Simulation summary

- ZnGaInO4 (R3m): MACE-MPA-0 (machine-learned potential) energy relative to the Imma (form 1) structure -24.09 meV/atom